DFT results

ZnRhZrSc (No. 99) / r2SCAN meta-GGA / average QTAIM charge of Sc: 1.52 e / average QTAIM charge of Zr: 1.38 e / average QTAIM charge of Rh: -1.75 e / average QTAIM charge of Zn: -1.15 e
Ga3RuMg2 (No. 63) / r2SCAN meta-GGA / average QTAIM charge of Mg: 1.58 e / average QTAIM charge of Ru: -1.44 e / average QTAIM charge of Ga: -0.58 e